Computed values

Task: estimate the HSE06 with spin–orbit coupling result for electrons in Bi2Ga4O9 (Pbam).
Answer: maximum PF/τ at 300 K 4.1 ×10¹⁰ W/(m K² s), maximum PF/τ at 600 K 12 ×10¹⁰ W/(m K² s) and maximum PF/τ at 900 K 20 ×10¹⁰ W/(m K² s)

Q: What does r²SCAN and r²SCAN+rVV10 give for monoclinic Al2Cu2Te3Se (C2) (remark: signs depend on the cell's orientation)?
A: The EO coefficient r61 is 0.76 pm/V and the EO coefficient r22 is -0.61 pm/V.

Task: estimate the HSE result for p-type carriers in hexagonal SnCuTm (P63/mmc).
Answer: thermoelectric power at 300 K and a carrier density of 1e+18 cm⁻³ -2 μV/K, thermoelectric power at 300 K and a carrier density of 1e+19 cm⁻³ -2 μV/K, thermoelectric power at 300 K and a carrier density of 1e+20 cm⁻³ -2 μV/K and thermoelectric power at 300 K and a carrier density of 1e+21 cm⁻³ -3 μV/K

Task: estimate the HSE06 with spin–orbit coupling result for mobile electrons in tetragonal SrTe3O8 (P42/m).
Answer: thermoelectric power at 300 K and a carrier density of 1e+18 cm⁻³ -528 μV/K, thermoelectric power at 300 K and a carrier density of 1e+19 cm⁻³ -332 μV/K, thermoelectric power at 300 K and a carrier density of 1e+20 cm⁻³ -154 μV/K and thermoelectric power at 300 K and a carrier density of 1e+21 cm⁻³ -48 μV/K

Q: What does r²SCAN give for trigonal TaAl3Sr3Si2O14 (P321)?
A: The cV(298 K) is 0.495 J/g·K.

Q: What does HSE06 with spin–orbit coupling give for p-type carriers in tetragonal BeZn3Se4 (I-42m)?
A: The thermoelectric power at 900 K and a carrier density of 1e+18 cm⁻³ is 667 μV/K, the thermoelectric power at 900 K and a carrier density of 1e+19 cm⁻³ is 470 μV/K, the thermoelectric power at 900 K and a carrier density of 1e+20 cm⁻³ is 278 μV/K and the thermoelectric power at 900 K and a carrier density of 1e+21 cm⁻³ is 126 μV/K.

Q: What does r²SCAN+rVV10 give for orthorhombic Te2SO7 (Pmn21)?
A: The Te phonon band center is 171 1/cm, the S phonon band center is 659 1/cm and the O phonon band center is 464 1/cm.

Q: What does r²SCAN give for tetragonal double perovskite barium yttrium tantalate?
A: The high-frequency dielectric constant ε∞ is 4.26, the lattice contribution to the static dielectric constant is 31.2, the refr. index is 2.06, the birefringence δ is 0.010, the sub-bandgap reflectance is 0.121 and the electronic dipole polarizability is 18.8 Å³ per formula unit.

Q: What does HSE06 with spin–orbit coupling give for p-type carriers in trigonal Ta6Mg3O11 (P-3m1)?
A: The maximum PF/τ at 300 K is 4.8 ×10¹⁰ W/(m K² s), the maximum PF/τ at 600 K is 11 ×10¹⁰ W/(m K² s) and the maximum PF/τ at 900 K is 16 ×10¹⁰ W/(m K² s).

Task: estimate the r²SCAN result for monoclinic BP3N6 (P21/c).
Answer: frequency of the highest polar LO mode 1403 1/cm

Q: What does r²SCAN give for cubic PdCa6O8 (Fm-3m)?
A: The rms atomic displacement of calcium per Cartesian direction at 0 K is 0.045 Å, the rms atomic displacement of palladium per Cartesian direction at 0 K is 0.030 Å and the rms atomic displacement of oxygen per Cartesian direction at 0 K is 0.055 Å.

Task: estimate the r²SCAN result for rhombohedral InLaBa3O6 (R-3c).
Answer: rms atomic displacement of barium per Cartesian direction at 298 K 0.087 Å, rms atomic displacement of lanthanum per Cartesian direction at 298 K 0.077 Å, rms atomic displacement of indium per Cartesian direction at 298 K 0.072 Å and rms atomic displacement of oxygen per Cartesian direction at 298 K 0.100 Å